## Y3BiSe (Pnma)
r²SCAN+rVV10 results
mean atoms-in-molecules (AIM) charge on Y: 1.26 e
mean atoms-in-molecules (AIM) charge on Bi: -2.01 e
mean atoms-in-molecules (AIM) charge on Se: -1.76 e